First-principles data

Q: What does HSE06 ΔSCF on r²SCAN+rVV10 geometries give for a C atom (in C8H20MoN3; bonded to 3 H and C; one of 6 alike) of the adsorbed product of the step O-Mo(NtBu)2(NMe2)* + NH3 → O-Mo(NtBu)2(NH2)* + HNMe2 (earlier: Mo(NtBu)2(NMe2)2 binds at O-H and loses NMe2 as HNMe2) on (101) face of alpha-cristobalite SiO₂ carrying 4.9 hydroxyls per square nanometre as single silanols (surface concentration Γ = 0.61 nm⁻²) (remark: its lab check passed, but had no case like this; the product may have lower forms)?
A: The EB(C 1s) (adsorbate-free surface E_vac = 0, calibrated to one experimental line) is 290.22 eV.

Q: What does RPBE ΔSCF on r²SCAN+rVV10 geometries give for a C atom (bonded to 3 H and C) of intact adsorbed BuNH2 on Ru(0001), with a full layer of H in fcc hollows (coverage 0.99 per nm²) (remark: its lab check passed, but had no case like this; the hole is probably overscreened in this small cell)?
A: The C 1s core-level binding energy (CLBE, Fermi-level reference, aligned to one measured peak) is 285.12 eV.

Q: What does PBEsol ΔSCF on r²SCAN+rVV10 geometries give for a C atom (in C7H9Ru; bonded to 3 H and C) of the adsorbed product of the step O-H* + Ru(EtCp)(dmpd) → O-Ru(EtCp)* + Hdmpd (dmpd = 2,4-dimethylpentadienyl) on hydroxylated monoclinic HfO2(-111), with 2.3 terminal OH and 2.3 bridging OH per nm² (coverage 0.76 per nm²) (remark: its lab check passed, but had no case like this; the product may have lower forms)?
A: The EB(C 1s) (adsorbate-free surface E_vac = 0, calibrated to one experimental line) is 289.73 eV.

Q: What does PBEsol ΔSCF on r²SCAN+rVV10 geometries give for a C atom (bonded to 2 H, N and C; one of 2 alike) of intact adsorbed SiH3(NEt2) on bare Si(100), with buckled dimers (p(2×2)) (coverage 0.85 per nm²) (remark: its lab check passed, but had no case like this; at best metastable, as a reacted form is lower)?
A: The EB(C 1s) (adsorbate-free surface E_vac = 0, calibrated to one experimental line) is 290.91 eV.